Calculated properties

PBEsol run on Re-doped Σ3 (111)[1-10] symmetric tilt grain boundary of fcc Cu, A = 0.66 nm² per solute (remark: the same calculation in r2SCAN missed its lab check) finished: segregation energy from a substitutional site in bulk Cu (negative if bound) (most stable site) = 0.00 eV